Calculated properties

Within r2SCAN+rVV10, amorphous Ti56Ta44 oxide (remark: a learned potential made the glass; this method failed its lab check; its conductivities tend to be low) is found to have a kAF (T = 600 K) of 1.04 W/mK. Within r2SCAN+rVV10, melt-quenched amorphous Ta₀.₈₉Y₀.₁₁O₂.₃₉ (remark: a learned potential made the glass; this method failed its lab check; its conductivities tend to be low) is found to have a kAF (T = 100 K) of 0.376 W/mK, a kAF (T = 150 K) of 0.499 W/mK, a kAF (T = 200 K) of 0.587 W/mK, a kAF (T = 250 K) of 0.652 W/mK, a kAF (T = 400 K) of 0.764 W/mK and a kAF (T = 500 K) of 0.802 W/mK. melt-quenched amorphous C₀.₅₄Si₀.₄₆ (mass density 2.310 g cm⁻³) was studied in r2SCAN+rVV10 (remark: a learned potential made the glass; this method failed its lab check; its conductivities tend to be low), where its kAF (T = 600 K) equals 1.22 W/mK. Within r2SCAN+rVV10, melt-quenched amorphous As₂₁Ge₂₁S₅₈ (remark: a learned potential made the glass; this method failed its lab check; its conductivities tend to be low) is found to have a kAF (T = 100 K) of 0.162 W/mK, a kAF (T = 150 K) of 0.180 W/mK, a kAF (T = 200 K) of 0.190 W/mK, a kAF (T = 250 K) of 0.196 W/mK, a kAF (T = 400 K) of 0.204 W/mK and a kAF (T = 500 K) of 0.206 W/mK. Within r2SCAN+rVV10, melt-quenched amorphous Si₀.₃₈Hf₀.₃₆La₀.₂₆O₁.₈₇ (remark: a learned potential made the glass; this method failed its lab check; its conductivities tend to be low) is found to have a kAF (T = 100 K) of 0.333 W/mK, a kAF (T = 150 K) of 0.440 W/mK, a kAF (T = 200 K) of 0.516 W/mK, a kAF (T = 250 K) of 0.571 W/mK, a kAF (T = 400 K) of 0.664 W/mK and a kAF (T = 500 K) of 0.696 W/mK. melt-quenched amorphous C–H (86 at.% C and 14 at.% H, mass density 2.292 g cm⁻³) was studied in r2SCAN+rVV10 (remark: a learned potential made the glass; this method failed its lab check; its conductivities tend to be low), where its kAF (T = 600 K) equals 2.41 W/mK. melt-quenched amorphous Sn₀.₇₄Zn₀.₁₇Ge₀.₀₉O₁.₈₃ was studied in r2SCAN+rVV10 (remark: a learned potential made the glass; this method failed its lab check; its conductivities tend to be low), where its kAF (T = 100 K) equals 0.424 W/mK, its kAF (T = 150 K) equals 0.564 W/mK, its kAF (T = 200 K) equals 0.661 W/mK, its kAF (T = 250 K) equals 0.729 W/mK, its kAF (T = 400 K) equals 0.836 W/mK and its kAF (T = 500 K) equals 0.869 W/mK. Within r2SCAN+rVV10, melt-quenched amorphous Ge₄₄Se₅₆ (remark: a learned potential made the glass; this method failed its lab check; its conductivities tend to be low) is found to have a kAF (T = 100 K) of 0.163 W/mK, a kAF (T = 150 K) of 0.175 W/mK, a kAF (T = 200 K) of 0.180 W/mK, a kAF (T = 250 K) of 0.183 W/mK, a kAF (T = 400 K) of 0.186 W/mK and a kAF (T = 500 K) of 0.187 W/mK. Within r2SCAN+rVV10, melt-quenched amorphous AlHfSiOxNy (Al:Hf:Si = 52:32:16, O:N = 90:10) (remark: a learned potential made the glass; this method failed its lab check; its conductivities tend to be low) is found to have a kAF (T = 100 K) of 0.371 W/mK, a kAF (T = 150 K) of 0.557 W/mK, a kAF (T = 200 K) of 0.703 W/mK, a kAF (T = 250 K) of 0.813 W/mK, a kAF (T = 400 K) of 1.00 W/mK and a kAF (T = 500 K) of 1.06 W/mK. Within r2SCAN+rVV10, melt-quenched amorphous Ge₃₅Sb₂₁Se₄₄ (remark: a learned potential made the glass; this method failed its lab check; its conductivities tend to be low) is found to have a kAF (T = 600 K) of 0.178 W/mK. Within r2SCAN+rVV10, melt-quenched amorphous Se₀.₅₅₅₆Ge₀.₂₂₂₂Sb₀.₂₂₂₂ (remark: a learned potential made the glass; this method failed its lab check; its conductivities tend to be low) is found to have a kAF (T = 600 K) of 0.166 W/mK. Within r2SCAN+rVV10, melt-quenched amorphous Zn₀.₅₄Ge₀.₃Sn₀.₁₆O₁.₄₆ (remark: a learned potential made the glass; this method failed its lab check; its conductivities tend to be low) is found to have a kAF (T = 600 K) of 0.819 W/mK. melt-quenched amorphous Ge₈S₃₁Se₆₁ was studied in r2SCAN+rVV10 (remark: a learned potential made the glass; this method failed its lab check; its conductivities tend to be low), where its kAF (T = 600 K) equals 0.130 W/mK. melt-quenched amorphous Zr₀.₃₅Te₀.₆₅O₂ was studied in r2SCAN+rVV10 (remark: a learned potential made the glass; this method failed its lab check; its conductivities tend to be low), where its kAF (T = 100 K) equals 0.312 W/mK, its kAF (T = 150 K) equals 0.415 W/mK, its kAF (T = 200 K) equals 0.488 W/mK, its kAF (T = 250 K) equals 0.541 W/mK, its kAF (T = 400 K) equals 0.628 W/mK and its kAF (T = 500 K) equals 0.656 W/mK. amorphous Bi66Pb34 oxide was studied in r2SCAN+rVV10 (remark: a learned potential made the glass; the cells have voids; this method failed its lab check; its conductivities tend to be low), where its kAF (T = 100 K) equals 0.213 W/mK, its kAF (T = 150 K) equals 0.275 W/mK, its kAF (T = 200 K) equals 0.320 W/mK, its kAF (T = 250 K) equals 0.350 W/mK, its kAF (T = 400 K) equals 0.396 W/mK and its kAF (T = 500 K) equals 0.409 W/mK. amorphous La56Hf44 oxynitride with 13% N was studied in r2SCAN+rVV10 (remark: a learned potential made the glass; this method failed its lab check; its conductivities tend to be low), where its kAF (T = 100 K) equals 0.412 W/mK, its kAF (T = 150 K) equals 0.540 W/mK, its kAF (T = 200 K) equals 0.629 W/mK, its kAF (T = 250 K) equals 0.689 W/mK, its kAF (T = 400 K) equals 0.780 W/mK and its kAF (T = 500 K) equals 0.806 W/mK. melt-quenched amorphous Se₀.₈As₀.₂ was studied in r2SCAN+rVV10 (remark: a learned potential made the glass; this method failed its lab check; its conductivities tend to be low), where its kAF (T = 100 K) equals 0.126 W/mK, its kAF (T = 150 K) equals 0.133 W/mK, its kAF (T = 200 K) equals 0.136 W/mK, its kAF (T = 250 K) equals 0.137 W/mK, its kAF (T = 400 K) equals 0.139 W/mK and its kAF (T = 500 K) equals 0.140 W/mK. Within r2SCAN+rVV10, melt-quenched amorphous Hf₀.₅₅Ta₀.₂₇Si₀.₁₈O₂.₁₃₅ (remark: a learned potential made the glass; this method failed its lab check; its conductivities tend to be low) is found to have a kAF (T = 600 K) of 0.804 W/mK. melt-quenched amorphous As₃₈Ge₂₆Se₃₆ was studied in r2SCAN+rVV10 (remark: a learned potential made the glass; this method failed its lab check; its conductivities tend to be low), where its kAF (T = 600 K) equals 0.170 W/mK. Within r2SCAN+rVV10, melt-quenched amorphous Zr₀.₄₆Hf₀.₃₁Ta₀.₂₃O₂.₁₁₅ (remark: a learned potential made the glass; this method failed its lab check; its conductivities tend to be low) is found to have a kAF (T = 100 K) of 0.424 W/mK, a kAF (T = 150 K) of 0.595 W/mK, a kAF (T = 200 K) of 0.724 W/mK, a kAF (T = 250 K) of 0.817 W/mK, a kAF (T = 400 K) of 0.969 W/mK and a kAF (T = 500 K) of 1.02 W/mK. melt-quenched amorphous Nb₀.₆₆Ti₀.₂₁Ta₀.₁₃O₂.₃₉₅ was studied in r2SCAN+rVV10 (remark: a learned potential made the glass; this method failed its lab check; its conductivities tend to be low), where its kAF (T = 100 K) equals 0.398 W/mK, its kAF (T = 150 K) equals 0.546 W/mK, its kAF (T = 200 K) equals 0.649 W/mK, its kAF (T = 250 K) equals 0.724 W/mK, its kAF (T = 400 K) equals 0.849 W/mK and its kAF (T = 500 K) equals 0.890 W/mK. amorphous Si65H35 at 1.953 g/cm³ was studied in r2SCAN+rVV10 (remark: a learned potential made the glass; the alloy has partly unmixed; this method failed its lab check; its conductivities tend to be low), where its kAF (T = 100 K) equals 0.311 W/mK, its kAF (T = 150 K) equals 0.394 W/mK, its kAF (T = 200 K) equals 0.445 W/mK, its kAF (T = 250 K) equals 0.478 W/mK, its kAF (T = 400 K) equals 0.524 W/mK and its kAF (T = 500 K) equals 0.537 W/mK. melt-quenched amorphous HfZrAlSiOxNy (Hf:Zr:Al:Si = 68:17:10:5, O:N = 50:50) was studied in r2SCAN+rVV10 (remark: a learned potential made the glass; this method failed its lab check; its conductivities tend to be low), where its kAF (T = 600 K) equals 0.949 W/mK. Within r2SCAN+rVV10, melt-quenched amorphous Ta₀.₆₈Zr₀.₁₈Al₀.₁₄O₂.₂₇ (remark: a learned potential made the glass; this method failed its lab check; its conductivities tend to be low) is found to have a kAF (T = 100 K) of 0.376 W/mK, a kAF (T = 150 K) of 0.511 W/mK, a kAF (T = 200 K) of 0.610 W/mK, a kAF (T = 250 K) of 0.684 W/mK, a kAF (T = 400 K) of 0.812 W/mK and a kAF (T = 500 K) of 0.855 W/mK. Within r2SCAN+rVV10, melt-quenched amorphous Pb₀.₅Zr₀.₅O₁.₅ (remark: a learned potential made the glass; this method failed its lab check; its conductivities tend to be low) is found to have a kAF (T = 100 K) of 0.265 W/mK, a kAF (T = 150 K) of 0.368 W/mK, a kAF (T = 200 K) of 0.442 W/mK, a kAF (T = 250 K) of 0.493 W/mK, a kAF (T = 400 K) of 0.571 W/mK and a kAF (T = 500 K) of 0.594 W/mK. melt-quenched amorphous S₀.₅Sb₀.₄Te₀.₁ was studied in r2SCAN+rVV10 (remark: a learned potential made the glass; this method failed its lab check; its conductivities tend to be low), where its kAF (T = 100 K) equals 0.162 W/mK, its kAF (T = 150 K) equals 0.181 W/mK, its kAF (T = 200 K) equals 0.191 W/mK, its kAF (T = 250 K) equals 0.196 W/mK, its kAF (T = 400 K) equals 0.203 W/mK and its kAF (T = 500 K) equals 0.204 W/mK. Within r2SCAN+rVV10, melt-quenched amorphous C₀.₃₅Si₀.₃₅B₀.₃ (mass density 2.308 g cm⁻³) (remark: a learned potential made the glass; this method failed its lab check; its conductivities tend to be low) is found to have a kAF (T = 100 K) of 0.424 W/mK, a kAF (T = 150 K) of 0.659 W/mK, a kAF (T = 200 K) of 0.827 W/mK, a kAF (T = 250 K) of 0.942 W/mK, a kAF (T = 400 K) of 1.12 W/mK and a kAF (T = 500 K) of 1.18 W/mK. amorphous La40Sr36Zr24 oxide was studied in r2SCAN+rVV10 (remark: a learned potential made the glass; this method failed its lab check; its conductivities tend to be low), where its kAF (T = 600 K) equals 0.800 W/mK. melt-quenched amorphous SiCaOxNy (Si:Ca = 93:7, O:N = 49:51) was studied in r2SCAN+rVV10 (remark: a learned potential made the glass; this method failed its lab check; its conductivities tend to be low), where its kAF (T = 100 K) equals 0.434 W/mK, its kAF (T = 150 K) equals 0.662 W/mK, its kAF (T = 200 K) equals 0.832 W/mK, its kAF (T = 250 K) equals 0.959 W/mK, its kAF (T = 400 K) equals 1.19 W/mK and its kAF (T = 500 K) equals 1.27 W/mK. Within r2SCAN+rVV10, melt-quenched amorphous Al₀.₅₇Si₀.₃₆P₀.₀₇O₁.₇₅ (remark: a learned potential made the glass; this method failed its lab check; its conductivities tend to be low) is found to have a kAF (T = 600 K) of 1.21 W/mK. Within r2SCAN+rVV10, amorphous Si37Sr37Al26 oxide (remark: a learned potential made the glass; this method failed its lab check; its conductivities tend to be low) is found to have a kAF (T = 600 K) of 0.764 W/mK. Within r2SCAN+rVV10, melt-quenched amorphous As₁₉S₃₁Se₃₇Te₁₃ (remark: a learned potential made the glass; this method failed its lab check; its conductivities tend to be low) is found to have a kAF (T = 100 K) of 0.130 W/mK, a kAF (T = 150 K) of 0.136 W/mK, a kAF (T = 200 K) of 0.138 W/mK, a kAF (T = 250 K) of 0.139 W/mK, a kAF (T = 400 K) of 0.141 W/mK and a kAF (T = 500 K) of 0.141 W/mK.